Q: What does DFT-r2SCAN give for tetragonal PbMgBa [P4/nmm]?
A: The density ρ is 5.97 g/cm^3, the decomposition energy ΔEd (compound minus competing phases) is -87 meV/atom, the atomization energy per atom is 2.83 eV per atom and the DOS at the Fermi level is 0.08 per eV per atom.

Q: What does r2SCAN+rVV10 give for NaGe2VO6 [C2/c]?
A: The density ρ is 4.60 g/cm^3, the decomposition energy ΔEd (compound minus competing phases) is 0 meV/atom and the atomization energy per atom is 5.27 eV per atom.

Task: estimate the r2SCAN+rVV10 result for triclinic TaCCl6F2 [P1].
Answer: density ρ 3.19 g/cm^3, decomposition energy ΔEd (compound minus competing phases) 63 meV/atom and atomization energy per atom 4.06 eV per atom

Task: estimate the DFT-r2SCAN result for tetragonal FeHg4Se5 [I-4].
Answer: density ρ 7.43 g/cm^3 and atomization energy per atom 2.16 eV per atom